Y₄CuAg₃Sn₂ (Cm)
functional: r2SCAN meta-GGA
remark: doubtful: the cell and its end members may not have kept one structure
energy of mixing from Y2Cu2Sn and Y2Ag2Sn in the Cmmm structure: 11.38 meV/atom

Y₂CuAgSn (Pm)
functional: DFT (PBEsol)
remark: doubtful: the cell and its end members may not have kept one structure
energy of mixing from Y2Cu2Sn and Y2Ag2Sn in the Cmmm structure: 13.40 meV/atom